Simulation summary

compound	system	functional	remark	width (standard deviation) of the distribution of initial-state 1s shifts over gallium atoms [eV]	lowest initial-state Ga 1s BE shift relative to the site average [eV]	most positive initial-state Ga 1s chemical shift from the average binding energy of these gallium atoms [eV]
amorphous multicomponent oxide with In, Ga and Zn cations in a mole ratio of 2:3:1	36 Ga atoms, defect-free, quenched sample 8	r²SCAN	not checked against measurements; a learned potential made the glass	0.25	-0.54	0.41